{"compound": "amorphous 2:1:1 indium-gallium-zinc oxide", "system": "O atom (bonded to 2 In and 1 Ga; 2.52 Å from the defect) at an O vacancy holding one H (charge +1; as H on metal; the missing O was bonded to 1 In, 1 Ga and 2 Zn; nearest metals In at 1.9 Å, Zn at 2.0 Å, Zn at 2.1 Å, Ga at 2.2 Å and Ga at 3.6 Å)", "method": "r²SCAN", "remark": "such values missed their lab check; a learned potential made the glass", "¹⁷O quadrupole coupling constant (C_Q) [MHz]": -4.02, "electric field gradient asymmetry parameter": 0.88}